Computed values

compound	symmetry	functional	result
HfO8Sn3	#47	PBEsol	G_VRH 92.31 GPa; Young's modulus (Voigt–Reuss–Hill average) 239.9 GPa; Poisson's ratio from the Hill-averaged bulk and shear moduli 0.300; polycrystalline longitudinal elastic wave velocity vl 6.568 km s⁻¹; isotropic aggregate VS 3.514 km s⁻¹
CSiSn	#164	HSE06	G_VRH 74.73 GPa; Young's modulus (Voigt–Reuss–Hill average) 182.3 GPa; C11 225.8 GPa; C12 50.59 GPa; C13 38.07 GPa; C33 271.1 GPa